Computed values

[DFT-LDA] Al₈P₅Bi₃ (Amm2) (remark: doubtful: it includes the strain energy of another functional's geometry): formation energy = -0.26 eV/atom
[HSE06 hybrid DFT] Mg₃Hg₃S₂Te₄ (P3m1) (remark: doubtful: it includes the strain energy of another functional's geometry): formation energy = -0.67 eV/atom
[optB88-vdW] K₂MgCl₂I₂ (I4/mmm): formation energy = -2.20 eV/atom
[HSE06 hybrid DFT] La₂Ir₃Pd₄ (Fmmm) (remark: doubtful: it includes the strain energy of another functional's geometry): formation energy = -0.67 eV/atom
[GGA-PBEsol] AlCrNi2C (P4/mmm): formation energy = -0.20 eV/atom
[RPA@r2SCAN] BaZrN2 (R-3m): formation energy = -1.25 eV/atom
[SCAN] LaCuSeSO₈ (P3m1) (remark: doubtful: it includes the strain energy of another functional's geometry): formation energy = -1.68 eV/atom
[r2SCAN meta-GGA] K₂NaLaF₆ (P4/mcc): formation energy = -3.47 eV/atom
[MACE-MPA-0 (machine-learned potential)] In₂B₃N₅ (I4̄m2): formation energy = -0.24 eV/atom
[r2SCAN-L] Na₂PdCl₆ (R3̄) (remark: doubtful: it includes the strain energy of another functional's geometry): formation energy = -1.22 eV/atom
[GGA-PBEsol] V6CoPd (Pm-3): formation energy = -0.17 eV/atom
[TM] Cs3CrO8 (I-42m) (remark: doubtful: it includes the strain energy of another functional's geometry): formation energy = -1.28 eV/atom